| Crystal | Space group | Case | Method | Remark | Result |
|---|---|---|---|---|---|
| MgZn4O5 | I-4m2 | -4.5% biaxial strain in the (100) plane, other dimensions held | SevenNet-0 (machine-learned potential) | - | energy relative to the unstrained cell 48.30 meV/atom; mean in-plane stress, positive in tension -15.02 GPa |
| La2YLuO6 | Pm | -3% uniaxial strain along [001], other dimensions held | MACE-MPA-0+D3(BJ) (machine-learned potential) | - | energy relative to the unstrained cell 9.947 meV/atom; uniaxial stress, positive in tension -7.407 GPa |
| SnWTe4 | P-6m2 | +1.5% (0001) biaxial strain | rev-vdW-DF2 | doubtful | energy relative to the unstrained cell 4.333 meV/atom |
| Mn2FeCo | P4/mmm | uniaxial strain ∥ [001]: +1% | SCAN | doubtful: it includes the strain energy of another functional's geometry | energy relative to the unstrained cell -0.869 meV/atom |
| ordered AlP0.75As0.25 | Amm2 | -1.2% (001) biaxial strain | LDA | - | energy relative to the unstrained cell 2.450 meV/atom; mean in-plane stress, positive in tension -1.551 GPa |
| ordered In0.5Ga0.5Sb | P3m1 | under +1.5% shear between [11-20] and [1-100] | PBE | - | energy relative to the unstrained cell 0.526 meV/atom; shear stress 0.336 GPa |
| ordered ZnSe0.875Te0.125 | R3m | uniaxial strain ∥ [0001]: +1.5% | Stillinger-Weber (force field) | - | energy relative to the unstrained cell 1.353 meV/atom; uniaxial stress, positive in tension 1.245 GPa |
| NiCu3 | Pmmm | -2.4% (001) biaxial strain | MACE-MPA-0 (machine-learned potential) | - | energy relative to the unstrained cell 11.33 meV/atom; mean in-plane stress, positive in tension -6.613 GPa |
| zincblende Si0.5Ge0.5 | - | -0.8% (110) biaxial strain | Tersoff (force field) | - | energy relative to the unstrained cell 1.652 meV/atom; mean in-plane stress, positive in tension -1.575 GPa |
| α-quartz silica | - | uniaxial strain ∥ [0001]: -1% | non-SCC DFTB (tight binding) | - | energy relative to the unstrained cell 0.253 meV/atom; uniaxial stress, positive in tension -0.676 GPa |
| Rb4AgFeF8 | C2/m | uniaxial ε_[010] = +2%, ε⊥ = 0 | SevenNet-l3i5 (machine-learned potential) | not the ground state | energy relative to the unstrained cell 1.623 meV/atom; uniaxial stress, positive in tension 1.255 GPa |
| LaYAl2O6 | I-42m | +0.8% biaxial strain in the (001) plane | PBEsol | - | energy relative to the unstrained cell 1.283 meV/atom; mean in-plane stress, positive in tension 2.711 GPa |
| PtSSe | - | two-dimensional structure, strained -3% along both in-plane axes | MACE-MPA-0 (machine-learned potential) | - | energy relative to the unstrained cell 19.68 meV/atom; mean in-plane stress, positive in tension -2.925 N/m |
| In2PSb | P3m1 | -3.6% biaxial strain in the (10-10) plane, other dimensions held | PBEsol | doubtful | energy relative to the unstrained cell 34.63 meV/atom |
| dhcp palladium | P63/mmc | +1% (0001) biaxial strain | MEAM (force field) | - | energy relative to the unstrained cell 2.587 meV/atom; mean in-plane stress, positive in tension 2.720 GPa |
| Sc2TaNbO8 | P2 | uniaxial strain ∥ [001]: -2.25% | PBEsol | - | energy relative to the unstrained cell 4.047 meV/atom; uniaxial stress, positive in tension -4.713 GPa |
| PtPdSe4 | P21/c | uniaxial ε_[001] = +2%, ε⊥ = 0 | rev-vdW-DF2 | - | energy relative to the unstrained cell 4.797 meV/atom; uniaxial stress, positive in tension 3.458 GPa |
| Hg4Zn4S5Se3 | Cm | uniaxial strain ∥ [100]: +2% | Stillinger-Weber (force field) | - | energy relative to the unstrained cell 2.063 meV/atom; uniaxial stress, positive in tension 1.428 GPa |
| PrBiTe2Cl2 | P4mm | uniaxial strain ∥ [110]: +1% | PBE+D3(BJ) | doubtful: the cells may be in different spin or electronic states, so their differences needn't come from the stated change | energy relative to the unstrained cell -31.10 meV/atom; uniaxial stress, positive in tension 0.871 GPa |
| MgZnO2 | P-6m2 | -0.5% biaxial strain in the (10-10) plane | PBEsol | - | energy relative to the unstrained cell 0.338 meV/atom; mean in-plane stress, positive in tension -0.836 GPa |
| SnSi4Ge5 | Cm | +4.5% uniaxial strain along [001], other dimensions held | LDA | - | energy relative to the unstrained cell 21.86 meV/atom; uniaxial stress, positive in tension 6.893 GPa |
| ordered Hf0.25Ti0.75O2 | Cmmm | -1% (001) biaxial strain | GFN1-xTB (tight binding) | - | energy relative to the unstrained cell 1.705 meV/atom; mean in-plane stress, positive in tension -2.842 GPa |
| Na2CaNI | P4/mmm | uniaxial strain ∥ [100]: -1.5% | PBE | - | energy relative to the unstrained cell 0.751 meV/atom; uniaxial stress, positive in tension -0.686 GPa |
| Ga4AlPAs4 | R3m | -2% (0001) biaxial strain | PBEsol | - | energy relative to the unstrained cell 9.835 meV/atom; mean in-plane stress, positive in tension -3.566 GPa |